According to HSE06, rhombohedral WAl5 (space group R32) (under uniaxial strain of +1.2% in the [1-100] direction) has a softest optical mode frequency at q = 0 (negative if unstable) of 154.2 1/cm.
At the LDA level, bcc sulfur hexafluoride shows a softest optical mode frequency at q = 0 (negative if unstable) of 17.97 1/cm.
At the PET-OMat-S+D3(BJ) (machine-learned potential) level, InSiTe2S (space group C2) shows a softest optical mode frequency at q = 0 (negative if unstable) of 31.46 1/cm.
At the rigid-ion Morse (force field) level, orthorhombic ordered Si0.75Ge0.25O2 (space group Pmmm) shows a softest optical mode frequency at q = 0 (negative if unstable) of 165.7 1/cm.
According to MACE-MPA-0 (machine-learned potential), α-AuTi3 (space group Pm-3m) has a softest optical mode frequency at q = 0 (negative if unstable) of 98.82 1/cm.
According to PET-OMAD-S (machine-learned potential), rhombohedral Na2InSbI6 (space group R3) has a softest optical mode frequency at q = 0 (negative if unstable) of 26.14 1/cm.
According to EAM (force field), hexagonal Zr3NiCu2Al3 (space group P-62m) has a softest optical mode frequency at q = 0 (negative if unstable) of 104.7 1/cm.
At the PBEsol level, TaTiSi2P2 (space group P4mm) shows a softest optical mode frequency at q = 0 (negative if unstable) of 126.4 1/cm, an e-ph resistivity at 300 K (I ∥ ab) of 14.87 uOhm cm, a phonon-induced electrical resistivity in the c direction at 300 K of 84.67 uOhm cm, a λ_ep of 0.397 and an electronic mean free path at T = 300 K of 12.36 nm.